DFT results

Q: What does GGA-PBE give for fcc Cu?
A: The electronic density of states near the Fermi level (within about 0.4 eV) is 0.335 states/eV per atom.

Q: What does LAK give for TlMg2Y3 (space group P-3m1)?
A: The electronic density of states near the Fermi level (within about 0.4 eV) is 0.683 states/eV per atom.

Q: What does WC give for rock-salt TiC?
A: The electronic density of states near the Fermi level (within about 0.4 eV) is 0.160 states/eV per atom.

Task: estimate the MS2 result for SnTa6Sb (space group Pm-3).
Answer: electronic density of states near the Fermi level (within about 0.4 eV) 0.830 states/eV per atom